formula & space group & functional & result \\
\hline
La$_3$Ni$_2$Si$_4$ & C2/m & r²SCAN & reflectivity (450 nm) 44 %; reflectivity (550 nm) 42 %; reflectivity (633 nm) 41 %; reflectivity (650 nm) 41 % \\
K2AsTe2 & Pnma & r2SCAN+rVV10 & energy above the ground-state hull 0.0 meV/atom; cohesive energy 2.80 eV/atom; calculated density 3.68 g cm⁻³; E$_{form}$ (SOC) -0.817 eV/atom \\